Calculated properties

## Mg₂Ni₅In₃ (R-3m, rhombohedral)
r²SCAN results
mean atomic volume: 14.5 Å^3/atom

## Cs₂TlLaI₆ (Fm-3m, cubic)
HSEsol results
mean atomic volume: 52.9 Å^3/atom